BaS4Sn3 [Cmmm]
functional: DFT (r2SCAN)
atomic volume: 26.8 Å^3/atom

C4OSn5 [Immm], +3% biaxial strain in the (001) plane, other dimensions held
functional: DFT (PBEsol)
density of electronic states g(E) within roughly 0.2 eV on either side of the Fermi level: 0.170 states/eV per atom
elastic strain energy: 26.36 meV per atom
average in-plane stress (tensile positive): 9.493 GPa